Calculated properties

When Pt3Ag2Au (P4/mmm) is calculated with SCAN (remark: doubtful: it includes the strain energy of another functional's geometry), the ΔE_mix vs. P4/mmm PtAu and P4/mmm PtAg is -37.30 meV atom⁻¹.